Computed values

rev-vdW-DF2 run on CHCHCHCHCH/NiSi2(111) (Si-terminated) finished: q_Bader(ads) = -1.90 e, work function shift on adsorption at 1 adsorbate per 1.15 nm² = -0.48 eV, highest harmonic wavenumber of the adsorbate = 3013 cm⁻¹
optB88-vdW//r²SCAN+rVV10 run on clean TiN(100), bis(cyclopentadienyl)dihydridomolybdenum adsorbed on a full inhibitor layer of acetic acid (bound by AcOH → C2H3O2* + ½ H2; 5.6 per nm²), less one molecule per cell,, lateral cell area: 1.78 nm² (remark: not checked against measurements) finished: adsorption energy of the intact molecule, negative when bound = -1.31 eV
rev-vdW-DF2 run on 5-atom Cu cluster on bare bixbyite In2O3(111), putative global minimum, unreacted with the surface (remark: the same calculation in r2SCAN+rVV10 missed its lab check; rests on an intact structure that is metastable against reacting with the surface) finished: fragmentation energy into adsorbed clusters of 3 and 2 atoms = 0.74 eV
BEEF-vdW on rev-vdW-DF2 geometries run on bare rutile TiO2(110), ordered monolayer of the phosphonic acid C8H19O3P (R-PO(OH)2 → RPO3H* + H*, R = octyl, H* on a surface anion), molecular coverage 2.61 nm⁻², 1 per periodic cell (remark: not checked against measurements; sensitive to the slab's thickness) finished: monolayer formation energy per molecule from the uncoated substrate and the vapor (negative values favorable) = -2.40 eV
r²SCAN+rVV10//PBE0-D3(BJ) run on gas-phase reaction SiI3OC(CH3)(CHC(CH3)(O)) → SiIOC(CH3)(CHC(CH3)(O)) + I2 (remark: not checked against measurements) finished: heat of reaction, ΔH, at 298 K = 199.3 kJ mol⁻¹
B2GP-PLYP-D3(BJ)//ωB97X-D3(BJ) run on the gas-phase dissociative electron attachment e⁻ + Sb(OEt)2 → Sb(OEt)⁻ + OEt (remark: not checked against measurements; a structure keeps a stray imaginary mode) finished: thermodynamic threshold energy at 0 K = 1.78 eV
DFT (PBEsol) run on rutile TiO2 with 1 N for O and 1 F for O in 16 formula units, lowest arrangement found, stress-free, space group Fmm2, the ideal rutile cell's axes a ≤ b (remark: the same calculation in r2SCAN+rVV10 missed its lab check; functionals disagree on how polar it is; the cell is polar, so this may be a frozen ferroelectric's response; undoped rutile TiO2 comes out much too soft) finished: polar soft-mode frequency ωSM along a = 76 cm⁻¹, soft TO mode frequency for E ∥ b = 76 cm⁻¹, frequency of the soft mode polarized along c = 37 cm⁻¹, soft-mode fraction of the ionic dielectric tensor component ε_ion,aa = 0.14, fraction of the b-axis ionic permittivity due to the soft mode = 0.14, proportion of the ionic dielectric response along c arising from the soft phonon = 0.73
r²SCAN+rVV10 with PBEsol's Born charges and ε∞ run on TiO2 in the rutile structure with Al on 2 of the Ti sites and 1 O site left vacant in 16 formula units, most stable configuration found, (110)-oriented film, +1% in-plane biaxial strain, Cm symmetry, axes of the ideal rutile cell, a ≤ b, monodomain, fixed strain, 0 K (remark: this method missed its lab check; the rutile cell can't hold a distortion that may lower it; for one orientation of the dopants; the cell is polar, so this may be a frozen ferroelectric's response; undoped rutile TiO2 comes out much too soft) finished: through-thickness large-signal dielectric constant κ for a ±1 MV/cm field swing = 69.4, out-of-plane polarization change ΔP⊥ under a field of 1 MV/cm applied in the stiffer sense = 6.02 μC/cm², out-of-plane energy storage density at 1 MV/cm (stiffer polarity) = 2.93 J/cm³
HSE06 on r²SCAN+rVV10 geometries run on neodymium-doped zinc blende AlN, 33.3 at.% on the cation sublattice, zero pressure, one Al32Nd16N48 SQS (remark: this method missed its lab check; 4f levels left out) finished: calculated band gap (counting any defect levels) = 3.38 eV
one-shot HSE06 on r²SCAN+rVV10 orbitals and geometries run on vacuum-separated Hf0.5Zr0.5O2 (110) slab containing 8 cation planes and constructed from the non-centrosymmetric orthorhombic structure (space group Pca2_1), -3% in-plane biaxial strain, no adsorbates, polar axis along [001], Hf and Zr on alternating planes (remark: not checked against measurements; it may have no barrier to the lower form; only metastable; the k-mesh can miss a band edge) finished: depth of the bulk conduction band minimum below the mean vacuum level of the two faces = 1.00 eV
DFT (r2SCAN) run on Ti2InC [P63/mmc, hexagonal] finished: unit-cell parameter a = 3.1316 angstrom, lattice constant c = 14.1413 angstrom [experimental value: a = 3.13, c = 14.06 Å (MAX phase)]
hybrid DFT (HSE06) run on cassiterite (SnO2), Mg dopant on a Sn site (Mg_Sn), charge 0, spin 1, about C2v symmetry, nucleus: Sn with 6 O at 2.05 to 2.08 Å, 4.82 Å from the atom with the most spin, mean of 4 alike finished: net spin within the atom's Voronoi cell = 0.000 electrons
ωB97M-V//PBE0-D3(BJ) run on gas-phase reaction W(OEt)5 → W(OH)(OEt)4 + C2H4 (remark: not checked against measurements) finished: ΔrH(298 K) = 60.4 kJ mol⁻¹, reaction Gibbs free energy at 298 K and 1 bar = 13 kJ mol⁻¹, reaction Gibbs free energy at 500 K and 1 bar = -21 kJ mol⁻¹, reaction Gibbs free energy at 700 K and 1 bar = -55 kJ mol⁻¹
DFT (r2SCAN) run on o-HfO2 (Pca2₁, polar) with 1.56% of O sites vacant and uncompensated, (111) film at 0% biaxial strain, Hf32O63 cell, uniform polarization reversal through the tetragonal structure (remark: not checked against measurements) finished: polarization reversal barrier = 82.1 meV per formula unit, energy difference between the reversed and initial states at fixed dopant positions = 0.0 meV per formula unit, half of the polarisation reversal 2P_s along the c-axis = 52.7 μC/cm²
one-shot HSE06 on r²SCAN+rVV10 orbitals and geometries run on unsupported 6-cation-layer HfO2 (010) slab cleaved from the monoclinic P21/c phase, 2 O replaced by NH on each surface per 26 Å² cell (remark: not checked against measurements) finished: E_surf (mean of both faces, relative to the crystal and free NH3 and H2O at 0 K) = 2.62 J m⁻², ΔE vs. bulk m-phase (P21/c) and free NH3 and H2O at 0 K = 719.0 meV per cation, surface functionalization energy per O replaced by NH (from the bare film, reactant NH3, byproduct H2O, negative if downhill) = 0.979 eV
DFT (r2SCAN) run on NiAl [Pm-3m, cubic], substrate-free layer, 0.72 nm thick, parallel to the (100) plane, thickness 5 atomic layers, two Al-terminated surfaces, plus an ordered top-side H adlayer, areal density 6.1 at./nm², T = 300 K, I ∥ [011] (remark: not checked against measurements) finished: ballistic conductance per width G/W at -0.2 eV relative to the Fermi level = 7.82 G₀/nm, ballistic conductance per width G/W at -0.1 eV relative to the Fermi level = 7.58 G₀/nm, ballistic conductance per width G/W at +0.1 eV relative to the Fermi level = 8.47 G₀/nm, ballistic conductance per width G/W at +0.2 eV relative to the Fermi level = 8.57 G₀/nm
r²SCAN+rVV10 on rescaled rev-vdW-DF2 geometries run on O-substituted tetragonal MoSi2(110) (one Mo site, 4.6 Å below the Mo/Si-terminated surface), O does not stay on-site when relaxed (remark: the same calculation in rev-vdW-DF2 missed its lab check on pure metals) finished: substitution energy of O for Mo (O referenced to gas-phase H2O minus H2, Mo to solid Mo) = 4.14 eV
B2GP-PLYP-D3(BJ)//ωB97X-D3(BJ) run on gas-phase ion-pair formation e⁻ + GaMe(vinyl) → GaMe⁺ + C2H3⁻ + e⁻ (remark: not checked against measurements) finished: thermodynamic threshold energy at 0 K = 8.96 eV
RPBE run on fcc Rh, O diffusing interstitially, path: the lowest for long-range travel (remark: the same calculation in PBEsol missed its lab check) finished: lowest principal value of the migration dipole tensor, P_saddle − ⟨P_ground⟩ with the ground state averaged over its orientations (positive when it dilates the lattice) = -5.0 eV, intermediate principal component of the activation elastic dipole, saddle point minus orientation-averaged ground state (positive if it expands the crystal) = 4.6 eV, largest principal value of the saddle-point elastic dipole tensor relative to the orientationally averaged ground-state dipole tensor (positive for lattice expansion) = 4.6 eV
DFT (PBEsol) run on perovskite-type LaScO3, (001) epitaxial film at a biaxial misfit strain of +3%, P21/m phase, pseudocubic axes chosen so that a ≤ b (remark: not checked against measurements) finished: unit cell parameter a = 4.148 angstrom, b = 4.148 angstrom, lattice constant c = 3.944 angstrom, V/f.u. = 67.83 Å3, mean metal–anion–metal bridging angle between octahedra = 147.3 deg, largest departure of a unit-cell angle from 90° = 1.5 deg
ωB97X-D3(BJ) run on gas-phase insertion reaction of SiCl2 with AlF3 giving Al(SiCl2F)F2 finished: Hirshfeld (stockholder) charge of aluminum in the product = 0.65 e, Hirshfeld (stockholder) charge of silicon in the product = 0.30 e
DFT (r2SCAN) run on sinoite (Si2N2O), Li diffusing interstitially, path: the lowest for long-range travel along one line, charge +1 (remark: not checked against measurements) finished: migration energy = 0.15 eV, volume of migration, defined as +∂Em/∂p = 5.6 Å3, slope of migration energy vs. tensile biaxial strain in the (001) plane = -70 meV/%, slope of the hopping barrier versus tensile strain for uniaxial loading along [100] = 9 meV/%
LAK on r²SCAN geometries run on amorphous InZnO_x (In/Zn = 1/5), O atom (bonded to 1 In and 2 Zn; to 1 In and 3 Zn without the defect; 3.49 Å from the defect) at an O vacancy (charge 0; the missing O was bonded to 1 In and 4 Zn; nearest metals Zn at 1.7 Å, Zn at 1.7 Å, In at 2.3 Å, Zn at 2.3 Å and Zn at 2.4 Å) (remark: such values missed their lab check; a learned potential made the glass; it may ionize in a larger cell; the sign means little, as η is near 1) finished: ¹⁷O quadrupole coupling constant (C_Q) = 3.53 MHz
r²SCAN with HSE06 band edges run on CuAu-ordered GaAlAs2, Cl dopant on an As site (Cl_As), atomically ordered alloy (remark: a further charge may be stable) finished: maximum stable charge state = 2 e
DFT (PBEsol) run on Ni4 cluster adsorbed on graphene, putative global minimum, unreacted with the surface (remark: the same calculation in r2SCAN+rVV10 missed its lab check) finished: Eb/n relative to isolated adatoms (positive = attractive) = 1.04 eV, E_(N−1) + E1 − EN (adsorbed clusters and isolated adatom) = 2.00 eV, energy per atom relative to the bulk metal = 2.32 eV, Eb/n relative to isolated gas-phase atoms (positive = bound) = 3.13 eV, fragmentation energy into adsorbed clusters of 2 and 2 atoms = 3.33 eV
rev-vdW-DF2 run on InMe3 adsorbed on bare W(110), coverage 0.88 per nm², reacted: split into InCH3 (on W) and 2 × CH3 (on W), 2 In-C bonds opened (remark: the same calculation in r2SCAN+rVV10 missed its lab check) finished: reactive adsorption energy from the gas (negative if exothermic) = -4.13 eV
RPBE run on Cu self-diffusion along the Σ5 (001) twist grain boundary in fcc Cu (remark: the same calculation in r2SCAN missed its lab check) finished: VFE of Cu = 0.50 eV, E_f(Cu_i) = 0.58 eV
binary-encounter-Bethe (BEB) theory on Hartree-Fock orbitals with an ωB97M-V threshold run on gaseous pyrazole (remark: not checked against measurements) finished: total cross section for ionization by electron impact at 10 eV = 0.0833 Å², total cross section for ionization by electron impact at 12 eV = 0.633 Å², total cross section for ionization by electron impact at 15 eV = 1.53 Å², total cross section for ionization by electron impact at 20 eV = 3.31 Å², total cross section for ionization by electron impact at 30 eV = 6.27 Å², total cross section for ionization by electron impact at 50 eV = 9.01 Å²
rev-vdW-DF2 on r²SCAN+rVV10 geometries run on organosilicate glass (SiCOH) with 25% of its bridges as Si-CH2-Si (Si32C16O48H32 model), reaction Si-O + HF → Si-F + H-O of one molecule with one Si-O bond, for the bond with the lowest-energy transition state found (remark: barely checked against measurements; the glass is a bond-switching model; probably about 0.2 eV too low, to judge by coupled cluster on molecules) finished: activation energy relative to the molecule's lowest-energy state next to the bond = 0.88 eV
DFT (r2SCAN) run on wurtzite Al0.75Sc0.25N with substitutional Mg on 18.8% of cations, charge-compensated by N vacancies on 6.25% of the N sublattice, zero pressure, one Al27Sc12Mg9N45 SQS finished: static dielectric tensor component ε11 = ε22 at constant strain (3 ∥ c) = 9.31, static dielectric tensor component ε33 at fixed strain = 16.08
ωB97X-D3(BJ) run on gaseous Ga(MeCp)Me2⁺, doublet, cation of: dimethyl(methylcyclopentadienyl)gallium finished: Hirshfeld charge on Ga = 0.60 e, Hirshfeld partial charge of the methylcyclopentadienyl (MeCp) ligand = 0.52 e, net Hirshfeld charge of each methyl (CH3) ligand = -0.05 e, spin population (Hirshfeld) of the gallium atom = 0.02, net spin on the CH₃C₅H₄ ligand in the Hirshfeld scheme = 0.97, Hirshfeld spin density on each methyl ligand = 0
ωB97M(2) with measured sublimation enthalpies run on reaction Ni(Me-amd)2(g) + H2(g) → Ni(s) + 2 HMe-amd(g), HMe-amd: N,N'-dimethylacetamidine, Me-amd: N,N'-dimethylacetamidinate (remark: the same calculation in ωB97M-V missed its lab check) finished: reaction enthalpy ΔH at T = 298 K = -0.57 eV